Computed values

Within DD-PBE0 on HSE06 geometries, substitutional Pt in diamond cubic elemental silicon (charge +1, spin 1/2, about C3v symmetry, nucleus: Pt with 4 Si at 2.36 to 2.37 Å, part of the defect, 2.37 Å from the atom with the most spin) (remark: transition-metal guests' couplings missed their lab check; much of the isotropic part may be the PAW potential's error; the orbital term is left out, and may be large) is found to have an isotropic ¹⁹⁵Pt hyperfine coupling a of -165 MHz.

Within hybrid DFT (HSE06), Pt at an interstitial site in alpha-quartz silicon(IV) oxide (charge +1, spin 1/2, about C2 symmetry, nucleus: Pt with 2 O at 2.05 Å, part of the defect and with the most spin) (remark: transition-metal guests' couplings missed their lab check; much of the isotropic part may be the PAW potential's error; the orbital term is left out, and may be large) is found to have an isotropic ¹⁹⁵Pt hyperfine coupling a of 7421 MHz.